Computed values

With GGA-PBEsol, we obtain for scandium aluminum nitride (ScAl<sub>2</sub>N<sub>3</sub>) (space group P6<sub>3</sub>mc) (on the lattice of GaAl2N3) a static dielectric constant of 10.0.

With r²SCAN+D3(BJ)-ATM, we obtain for lithium niobium sulfide (LiNbS<sub>3</sub>) (space group R3c) (remark: doubtful) a static dielectric constant of 54.7.

Calculations on B1 KH with GGA-PBE yield a static dielectric constant of 8.3.

Calculations on ordered CuIn<sub>0.5</sub>Al<sub>0.5</sub>O<sub>2</sub> (space group P2/m) with GGA-PBEsol (remark: doubtful) yield a static dielectric constant of 9.5.

Calculations on orthorhombic CaCl<sub>2</sub> (space group Pnnm) with GGA-PBEsol yield a static dielectric constant of 7.1. Experimentally, CaCl2 (Pnnm) has a static permittivity of 10.5 (deformed rutile).

With GGA-PBE, we obtain for AlBN2 (space group P3m1) (-3.6% biaxial strain in the (0001) plane) a static dielectric constant of 9.5.

Calculations on CuAu-ordered Ga2PAs (space group P-4m2) (+1% uniaxial strain along [001]) with GGA-PBEsol (remark: doubtful) yield a static dielectric constant of 14.4.

Calculations on GeC (space group P3m1) (-4.5% biaxial strain in the (0001) plane) with r²SCAN+D3(BJ) yield a static dielectric constant of 10.0.

With AM05, we obtain for HfGeO<sub>4</sub> (space group I-4m2) a static dielectric constant of 11.6.

With r²SCAN, we obtain for alpha-NaAlO2 (space group R-3m) a static dielectric constant of 7.9.

Calculations on ordered Ge<sub>2.5</sub>Si<sub>0.5</sub>N<sub>4</sub> (space group F-43m) with GGA-PBE yield a static dielectric constant of 16.4.

Calculations on hexagonal LiO (space group P63/mmc) (+1.5% biaxial strain in the (0001) plane) with GGA-PBEsol yield a static dielectric constant of 9.7.